DFT-PBEsol gives Ni substituting for Co in ThCr2Si2-type LaCo2P2 (I4/mmm) (10% Ni) a near-Fermi-level density of states (DOS, window half-width ≈ 0.4 eV) of 0.774 states/eV per atom, a total spin magnetic moment of the cell of 4.788 μB and a highest spin moment of any atom of 0.508 μB.

DFT-PBEsol predicts that a neutral Au monovacancy (V(Au)) in NiAu₂Zn (No. 123) (cell size N_atoms = 32) has a near-Fermi-level density of states (DOS, window half-width ≈ 0.4 eV) of 0.496 states/eV per atom.

SCAN+rVV10 predicts that FeAl6 (Cmcm) has a near-Fermi-level density of states (DOS, window half-width ≈ 0.4 eV) of 0.316 states/eV per atom.

DFT-HSE06 predicts that Ti-site Sc (Sc(Ti)) in TiNbGe (No. 129) (substitution level 1/8) has a near-Fermi-level density of states (DOS, window half-width ≈ 0.4 eV) of 0.509 states/eV per atom.

HISS predicts that Zn-site Mg (Mg(Zn)) (site 3 of 3) in YZn₁₂ (No. 12) (substitution level 1/24) has a near-Fermi-level density of states (DOS, window half-width ≈ 0.4 eV) of 0.185 states/eV per atom.

DFT-HSE06 predicts that a neutral Cu-on-Ti antisite in TiPtAuCu (I-4m2) (32-atom cell) has a near-Fermi-level density of states (DOS, window half-width ≈ 0.4 eV) of 0.290 states/eV per atom.

r²SCAN-L gives B substituting for C (site 2 of 2) in Nb7C3N4 (P-6m2) (11.1% B) a near-Fermi-level density of states (DOS, window half-width ≈ 0.4 eV) of 0.514 states/eV per atom.

HSE12s gives Se-site Te (Te(Se)) in Zr₂Se (No. 194) (substitution level 1/8) a near-Fermi-level density of states (DOS, window half-width ≈ 0.4 eV) of 0.458 states/eV per atom.

DFT-r2SCAN predicts that Sc₃Mn₂IrSn₃ (No. 38) has a near-Fermi-level density of states (DOS, window half-width ≈ 0.4 eV) of 0.505 states/eV per atom, a spin polarization near the Fermi level of -15.77 % and a highest spin moment of any atom of 3.855 μB.

DFT-PBEsol gives a neutral C interstitial in Fe3Pt4PdNi4 (Pm) (24-atom cell) a near-Fermi-level density of states (DOS, window half-width ≈ 0.4 eV) of 0.961 states/eV per atom, a spin polarization near the Fermi level of -47.43 %, a total spin magnetic moment of the cell of 25.14 μB and a highest spin moment of any atom of 3.094 μB.

DFT-PBEsol gives ScCu₅ (No. 191) a near-Fermi-level density of states (DOS, window half-width ≈ 0.4 eV) of 0.576 states/eV per atom.

mBEEF gives Mg-site Zr (Zr(Mg)) (11-fold site) in β′-Mg₉Si₅ (substitution level 1/18) a near-Fermi-level density of states (DOS, window half-width ≈ 0.4 eV) of 0.236 states/eV per atom.

DFT-r2SCAN predicts that CrIrPt2 (P4/mmm) has a near-Fermi-level density of states (DOS, window half-width ≈ 0.4 eV) of 0.957 states/eV per atom, a spin polarization near the Fermi level of 49.34 % and a highest spin moment of any atom of 2.921 μB.

DFT-PBEsol gives Cu-site Li (Li(Cu)) (site 1 of 2) in La₃Cu₂BiO₈ (No. 99) (substitution level 1/4) (remark: doubtful: the average over energy may be far from the value at the Fermi level itself, and can even change the other way) a near-Fermi-level density of states (DOS, window half-width ≈ 0.4 eV) of 0.244 states/eV per atom.

DFT-r2SCAN gives Yb-site Sr (Sr(Yb)) in MgYbGa₄ (No. 187) (substitution level 1/6) (remark: doubtful) a near-Fermi-level density of states (DOS, window half-width ≈ 0.4 eV) of 0.930 states/eV per atom.

DFT-r2SCAN gives Mn-site vanadium in ZrMnGe₂ (No. 129) (substitution level 1/8) (remark: doubtful) a near-Fermi-level density of states (DOS, window half-width ≈ 0.4 eV) of 0.432 states/eV per atom, a spin polarization near the Fermi level of 5.71 %, a total spin magnetic moment of the cell of 21.89 μB and a highest spin moment of any atom of 3.756 μB.

DFT-r2SCAN predicts that N-site C (C(N)) in ordered In₀.₅Ga₁.₅NAs (No. 35) (substitution level 1/8) has a near-Fermi-level density of states (DOS, window half-width ≈ 0.4 eV) of 0.130 states/eV per atom.

HSE12 gives In-site Sb (Sb(In)) in Pd₃In (No. 221) (substitution level 1/8) a near-Fermi-level density of states (DOS, window half-width ≈ 0.4 eV) of 0.384 states/eV per atom.

DFT (LDA) predicts that W₄Ta₇Mo₅ (No. 215) has a near-Fermi-level density of states (DOS, window half-width ≈ 0.4 eV) of 0.640 states/eV per atom.

DFT-HSE06 predicts that VAl₁₂ (No. 204) has a near-Fermi-level density of states (DOS, window half-width ≈ 0.4 eV) of 0.417 states/eV per atom.

DFT-PBEsol gives Co substituting for Mo in MoN (P3m1) (1 in 18) a near-Fermi-level density of states (DOS, window half-width ≈ 0.4 eV) of 0.489 states/eV per atom.

DFT-PBEsol predicts that a neutral Ag vacancy (site 2 of 7) in MgAg14Al (Amm2) (32-atom cell) (remark: doubtful) has a near-Fermi-level density of states (DOS, window half-width ≈ 0.4 eV) of 0.315 states/eV per atom.

GAM gives Pt-site Ni (Ni(Pt)) (next to 3 Co, 3 Cu and 6 Pt) in Co₂Pt₂Cu₃ (No. 160) (25% Ni-doped) a near-Fermi-level density of states (DOS, window half-width ≈ 0.4 eV) of 0.936 states/eV per atom, a spin polarization near the Fermi level of -64.02 %, a total spin magnetic moment of the cell of 8.298 μB and a highest spin moment of any atom of 1.984 μB.

DFT-r2SCAN gives Ni-site Mg (Mg(Ni)) in L12 trinickel aluminide (substitution level 1/24) a near-Fermi-level density of states (DOS, window half-width ≈ 0.4 eV) of 0.617 states/eV per atom, a spin polarization near the Fermi level of -43.82 %, a total spin magnetic moment of the cell of 5.437 μB and a highest spin moment of any atom of 0.399 μB.